Computed values

- Hf₂Ti₂NbN₅ (R3̄m), under biaxial strain of +2.4% in the (0001) plane, other dimensions fixed: GAM DOS near E_F (about ±0.2 eV) 0.402 states/eV per atom
- SnSi₈C (R3m): revTPSS (remark: doubtful) DOS near E_F (about ±0.2 eV) 0.133 states/eV per atom
- Pb7Bi2 (P-31m): DFT-PBEsol (remark: doubtful: the k-mesh, or the interpolation on it, may be too coarse) DOS near E_F (about ±0.2 eV) 0.605 states/eV per atom
- RuPtPdCu (F4̄3m): SCAN+rVV10 DOS near E_F (about ±0.2 eV) 0.742 states/eV per atom, ⟨v_F⟩ 2.623 10⁵ m/s, spin polarisation of the electronic states near the Fermi level -20.76 %, largest single-site spin moment (m_max) 2.102 Bohr magnetons
- Nb₆MnIn (Pm3̄): rMS-RPBEl DOS near E_F (about ±0.2 eV) 0.650 states/eV per atom
- Mn₂Al (I4/mmm), +1% (110) biaxial strain: WC DOS near E_F (about ±0.2 eV) 0.954 states/eV per atom, ⟨v_F⟩ 2.082 10⁵ m/s
- AgSb₂PSe₂ (I4̄m2), lattice parameters set to AgIn₂PSe₂ values: vdW-DF-cx DOS near E_F (about ±0.2 eV) 0.409 states/eV per atom
- Y₂Mn₂Ga₂B (C2/m), -1% (100) biaxial strain: HISS (remark: doubtful: it relaxed to a cell whose proportions differ from the given one's by over 8%) DOS near E_F (about ±0.2 eV) 0.273 states/eV per atom, strain energy 2.298 meV/atom, average in-plane stress (σ_xx + σ_yy)/2 (tensile > 0) -1.962 GPa